Computed values

When hexagonal ordered Ba<sub>0.5</sub>Sr<sub>0.5</sub>CrO<sub>3</sub> [P6<sub>3</sub>/mmc] is calculated with r2SCAN, the largest spin moment on one atom is 1.970 μB.
We ran PBEsol on monoclinic CdMnSeTe [Cm] (+0.75% axial strain in the [100] direction) and found that its largest spin moment on one atom is 3.949 μB, its energy relative to the unstrained cell is 0.174 meV/atom and its uniaxial stress, positive in tension is 0.261 GPa.